{"compound": "BaYCo4P4", "space_group": "P4/mmm, no. 123", "system": "neutral yttrium vacancy defect, 40-atom cell, from the pure elements", "method": "hybrid DFT (HSE06)", "remark": "doubtful: it includes the strain energy of another functional's geometry", "defect formation energy [eV]": 1.77}
{"compound": "CsRbAuP", "space_group": "Ama2", "system": "neutral Cs interstitial, 32-atom cell, from the pure elements", "method": "PET-OMat-S+D3(BJ) (machine-learned potential)", "defect formation energy [eV]": 1.62}
{"compound": "CrNi3", "space_group": "P63/mmc, no. 194", "system": "neutral nickel on the chromium site, 24-atom cell, Ni-rich", "method": "DFT (r2SCAN)", "defect formation energy [eV]": 0.60}
{"compound": "Sc3AuO6", "space_group": "P-1, no. 2", "system": "neutral oxygen vacancy defect (next to 4 Sc), 30-atom cell, from the pure elements", "method": "hybrid DFT (HSE06)", "defect formation energy [eV]": 2.74}
{"compound": "LuPtSn", "space_group": "P31m, no. 157", "system": "neutral lutetium vacancy defect, 27-atom cell, from the pure elements", "method": "DFT (PBEsol)", "defect formation energy [eV]": 3.45}
{"compound": "La2Sc2In2O", "space_group": "I4/mmm, no. 139", "system": "neutral indium vacancy defect, 35-atom cell, from the pure elements", "method": "MACE-MPA-0 (machine-learned potential)", "defect formation energy [eV]": 2.13}
{"compound": "NbPd6Zn", "space_group": "P4/mmm, no. 123", "system": "neutral niobium on the zinc site, 32-atom cell, from the pure elements", "method": "hybrid DFT (HSE06)", "remark": "doubtful: it includes the strain energy of another functional's geometry", "defect formation energy [eV]": 0.13}
{"compound": "YAu2Al4Si", "space_group": "P4/nmm, no. 129", "system": "neutral silicon on the gold site (5-fold site), 32-atom cell, from the pure elements", "method": "DFT (PBEsol)", "defect formation energy [eV]": 2.18}
{"compound": "Ag4SnSe5", "space_group": "I4/m, no. 87", "system": "neutral selenium on the silver site, 40-atom cell, from the pure elements", "method": "hybrid DFT (HSE06)", "remark": "doubtful: it includes the strain energy of another functional's geometry", "defect formation energy [eV]": 0.71}
{"compound": "Hf4ZrTiN6", "space_group": "P3, no. 143", "system": "neutral nitrogen interstitial, 36-atom cell, from the pure elements", "method": "DFT (r2SCAN)", "defect formation energy [eV]": 2.77}
{"compound": "Ga2NAs", "space_group": "Pmc21", "system": "neutral As-on-Ga antisite (site 2 of 2), 32-atom cell, from the pure elements", "method": "PET-OMat-S (machine-learned potential)", "defect formation energy [eV]": 1.54}
{"compound": "TaVPt6", "space_group": "P4/mmm, no. 123", "system": "neutral platinum on the tantalum site, 32-atom cell, from the pure elements", "method": "r2SCAN+rVV10", "defect formation energy [eV]": 2.22}
{"compound": "vanadium diselenide", "space_group": "P63/mmc, no. 194", "system": "neutral selenium vacancy defect (site 2 of 2), 36-atom cell, V-rich", "method": "rVV10", "defect formation energy [eV]": 0.29}
{"compound": "Y2Pt2Bi", "space_group": "P4/mbm, no. 127", "system": "neutral platinum on the yttrium site, 30-atom cell, from the pure elements", "method": "hybrid DFT (HSE06)", "remark": "doubtful: it includes the strain energy of another functional's geometry", "defect formation energy [eV]": 3.04}
{"compound": "CaH2F4", "space_group": "Fddd, no. 70", "system": "neutral fluorine vacancy defect, 28-atom cell, from the pure elements", "method": "hybrid DFT (HSE06)", "defect formation energy [eV]": 6.52}
{"compound": "Sc4CN", "space_group": "P2/m, no. 10", "system": "neutral nitrogen interstitial, 24-atom cell, from the pure elements", "method": "SevenNet-l3i5 (machine-learned potential)", "defect formation energy [eV]": -3.47}